First-principles data

Within rev-vdW-DF2//r²SCAN+rVV10, bis(diethylamino)silane adsorbed on amorphous SiO2 with 4.1 OH per nm² (1.45 nm² cell) (remark: not checked against measurements; one patch of a glass that a learned potential made; the reference surface relaxed to a lower form; the slab has a lower form) is found to have a molecular adsorption energy (negative if bound) of -1.11 eV. Mo(CO)6 adsorbed on a full inhibitor layer of HCOOH (bound by HCOOH + OH* → CHO2* + H2O; 4.5 per nm²) on amorphous Al$_2$O$_3$ with 7.2 OH/nm² (1.11 nm² surface unit cell) was studied in HSE06-D3(BJ)//r²SCAN+rVV10 (remark: not checked against measurements; one patch of a glass that a learned potential made; the slab has a lower form), where its molecular adsorption energy (negative if bound) equals -0.65 eV. Within HSE06-D3(BJ)//r²SCAN+rVV10, butanethiol adsorbed on β-Si$_3$N$_4$(0001) with Si-H and NH surface densities of 6.0 and 6.0 nm⁻² (1.50 nm² surface unit cell) (remark: not checked against measurements) is found to have a molecular adsorption energy (negative if bound) of -0.67 eV. Within rev-vdW-DF2//r²SCAN+rVV10, tetrakis(dimethylamido)titanium adsorbed on a full inhibitor layer of (dimethylamino)trimethylsilane (bound by SiMe3(NMe2) → SiC5H14N* + ½ H2; 1.9 per nm²) on pristine Ru(0001) (1.57 nm² surface unit cell) (remark: not checked against measurements) is found to have a molecular adsorption energy (negative if bound) of -0.58 eV. Dicarbonyl(methylcyclopentadienyl)(nitrosyl)molybdenum adsorbed on a full inhibitor layer of (dimethylamino)trimethylsilane (bound by SiMe3(NMe2) → SiC5H14N* + ½ H2; 2.0 per nm²), less one molecule per cell, on pristine W(110) (1.48 nm² surface unit cell) was studied in r²SCAN+rVV10 (remark: not checked against measurements), where its molecular adsorption energy (negative if bound) equals -6.23 eV. Methoxo(methyl)bis(methylcyclopentadienyl)hafnium adsorbed on a full inhibitor layer of bis(dimethylamino)dimethylsilane (bound by SiMe2(NMe2)2 + H* → SiC4H12N* + C2H7N; 1.7 per nm²), less one molecule per cell, on amorphous HfO$_2$ with 6.7 OH/nm² (1.19 nm² surface unit cell) was studied in ωB97M-V//r²SCAN+rVV10 (remark: not checked against measurements; one patch of a glass that a learned potential made), where its molecular adsorption energy (negative if bound) equals -1.55 eV.